Calculated properties

## P63/mmc Pt2Si3(0001) on P21/c La2SiO5(100)
r2SCAN+rVV10 results
remark: this method failed a lab check: work of separation
work of separation: 1.44 J/m²